DFT results

DFT (LDA) predicts that orthorhombic Sc-Ni-Ga compound ScNi₄Ga in Cmmm has a density of states within about 0.2 eV of the Fermi level of 0.578 states/eV per atom.

DFT-r2SCAN gives orthorhombic CaInI₃ (calcium indium iodide) in Cmcm a computed smallest direct gap of 3.430 eV.